DFT-r2SCAN run on molecular N2 interstitial defect in a-InGaZnO4, ε_F at the CBM, chemical potential taken from N2 gas (remark: a learned potential made the glass; not checked against measurements; without dispersion) finished: standard deviation over sites beside voids of the formation energy (charge 0) = 0.49 eV